DFT results

a-SiO$_2$ (4.1 OH/nm²), reaction O-[C4H12NSi]* + HfCp(NMe2)3 → O-Hf(C5H5)(NMe2)2* + [C4H12NSi]NMe2 (HfCp(NMe2)3 = (cyclopentadienyl)tris(dimethylamido)hafnium) at a full inhibitor layer of bis(dimethylamino)dimethylsilane (bound by SiMe2(NMe2)2 + H* → SiC4H12N* + C2H7N; 2.1 per nm²), less one molecule per cell,, A = 1.45 nm² per cell by optB88-vdW//r²SCAN+rVV10 (remark: not checked against measurements; one patch of a glass that a learned potential made; the reference layer relaxed to a lower form; the slab has a lower form) -> apparent barrier (transition state vs. separated reactants) 1.00 eV, activation energy E$_a$ referenced to the adsorbed state 2.17 eV, energy change of reaction from isolated reactants to adsorbed products -0.54 eV, reaction energy between isolated reactants and isolated products -0.52 eV